Computed values

We ran PET-MAD-S 1.6 (machine-learned potential) on Zr2ZnGa3 [R-3m] and found that its compression modulus is 104 GPa.